Calculated properties

Formula; Case; Theory; Remark; Result
amorphous Ga-Zn oxide (Ga:Zn = 1:5); "O atom (neighbours Ga at 1.79 Å (which has 4 O), Zn at 1.92 Å (3 O), Zn at 1.93 Å (4 O); 2.71 Å from the defect) at an O vacancy (charge 0; the missing O was bonded to 1 Ga and 2 Zn; nearest metals Ga at 1.6 Å, Zn at 1.6 Å, Zn at 1.7 Å, Zn at 3.2 Å and Ga at 3.3 Å), 1 eV broadening, energy scale calibrated to ZnO's measured peak"; r2SCAN with half a core hole; "such values missed their lab check; a learned potential made the glass"; "onset energy of the oxygen K-edge NEXAFS spectrum at the 0.25 Mb level 531.93 eV; O K-edge absorption centroid position in the 528–548 eV window 538.90 eV; 1st peak energy in O K-XANES (of 2 peaks) 536.7 eV; E_peak (O K-edge XAS, 2nd of 2 peaks) 541.4 eV"
amorphous In-Zn oxide (In:Zn = 2:1); O atom (neighbours Zn at 2.07 Å (which has 4 O), In at 2.14 Å (6 O), In at 2.18 Å (5 O), In at 2.25 Å (5 O)), defect-free, quenched sample 3, 1 eV broadening, energy scale calibrated to ZnO's measured peak; r2SCAN with a full core hole; "such values missed their lab check; a learned potential made the glass"; "onset energy of the oxygen K-edge NEXAFS spectrum at the 0.25 Mb level 531.55 eV; O K-edge absorption centroid position in the 528–548 eV window 538.47 eV; 1st peak energy in O K-XANES (of 3 peaks) 533.5 eV; E_peak (O K-edge XAS, 2nd of 3 peaks) 540.3 eV; energy position of peak 3 of 3 in the O K-edge absorption spectrum 544.3 eV"
amorphous Ga-Zn mixed oxide with a molar Ga-to-Zn ratio of 5:1; O atom (neighbours Ga at 1.84 Å (which has 4 O), Ga at 1.92 Å (5 O), Ga at 1.97 Å (5 O)), lower-energy rearrangement of defect-free quenched sample 3, with a broadening of 1 eV, photon energies calibrated to the peak measured for ZnO; LAK with a full core hole on r2SCAN geometries; "such values missed their lab check; a learned potential made the glass"; "onset energy of the oxygen K-edge NEXAFS spectrum at the 0.25 Mb level 532.74 eV; O K-edge absorption centroid position in the 528–548 eV window 538.76 eV; energy of the sole O K-edge XANES peak 535.0 eV"